Simulation summary

[B3LYP-D4/C-PCM] the first transition state in the aqueous cleavage of the Si-O bond of Si(OH)2-O in the ring Si(OH)2O(SiH2O)4 (a cluster model of SiO2) by two HF, 3 further explicit waters, etchant at 1 mol/L, its parts already together, associative path; at this point: Si-F forms and 2 H transfers: Si–O_LG distance (LG: leaving group) = 1.673 Å, magnitude of the imaginary frequency ν‡ = 168 cm^-1, silicon–fluorine separation along the forming bond = 2.156 Å, ∠(incoming group···central atom–leaving group) = 178 deg
[binary-encounter-Bethe (BEB) theory on G0W0 levels//ωB97X-D3(BJ)] gaseous Sb(OEt)3, name: triethoxoantimony (remark: not checked against measurements): electron energy E_max at peak ionization cross section = 77 eV
[HISS] C on Si's site near the interface of SiO2 on 4H-SiC(11-20), 2.0 Å into the amorphous SiO2 from interface 2, at a site bonded to 1 C + 3 O, Fermi level at the VBM of 4H-SiC, against graphite and Si (remark: one site in one model; includes a wider rearrangement of the stack; its depth differs with its charge; not checked against measurements): defect formation energy in charge state +2 = 5.46 eV
[optB88-vdW//rev-vdW-DF2] the reaction MoP(PF3)2* → MoP(PF3)* + PF3* on Mo/N-terminated β-Mo2N(001) (remark: this method puts whole depositions too far uphill): reaction energy with each species adsorbed separately = -0.03 eV
[HSE06] monoclinic zirconium dioxide (space group P21/c, #14), N_O-Ta_Zr pair, charge -1, spin 1/2, on the O site with 4 Zr at a mean 2.21 Å, about C1 symmetry, nucleus: N with 1 Ta at 2.11 Å and 3 Zr at 2.12 to 2.19 Å, part of the defect, 2.11 Å from the atom with the most spin: local p-channel spin population (PAW-sphere projection) = -0.009 electrons
[RPBE//rev-vdW-DF2] reaction 4 W(s) + Zn(C2H5)2(g) → 4 WC(s) + Zn(s) + 5 H2(g) (remark: this method missed its lab check, putting depositions too far uphill): electronic energy change of the reaction, ΔE = 0.39 eV, Gibbs free energy change at 200 °C for gaseous reactants and products each at 1 bar = -2.46 eV, Gibbs free energy change at 300 °C for gaseous reactants and products each at 1 bar = -2.83 eV, Gibbs free energy change at 400 °C for gaseous reactants and products each at 1 bar = -3.22 eV
[PBEsol ΔSCF on r2SCAN+rVV10 geometries] GaN(0001) with 75% OH and 25% H2O on the top-layer Ga sites, Mo atom (in F6Mo; bonded to 6 F, and to O of the surface) of reacted MoF6 (turned into F6MoO (with O from the slab, on Ga)), 0.95 nm⁻² coverage (remark: not checked against measurements; the slab has an unscreened polarization field; the surface is metastable, as it has a lower form; other products may be lower; less sure, as electrons probably drifted into a level that the hole pulls down; less sure for a transition metal in a compound): Mo 3d5/2 core-level shift with respect to Mo bound to 6 F atoms in gaseous MoF6 = -4.29 eV
[r²SCAN] In-Ga-Zn oxide (amorphous, 2:3:1 metal atomic ratio), O atom (bonded to 2 In and 1 Ga; 2.94 Å from the defect) at interstitial H (charge -1; as a hydroxyl; nearest metals Ga at 2.1 Å, Ga at 2.3 Å, In at 2.4 Å, Zn at 2.7 Å and Zn at 3.2 Å) (remark: not checked against measurements; a learned potential made the glass; the structure isn't a minimum in HSE06; metals trap two of the electrons, and in HSE06 such forms are almost never as stable as charge +1; without the cell's charged background, about 0.2 eV higher per unit of positive charge; with the core hole its sign may differ): ΔEB(O 1s, initial state) with respect to the pristine-film O average = -0.45 eV, change in the atom's initial-state O 1s binding energy on introducing the defect = -0.08 eV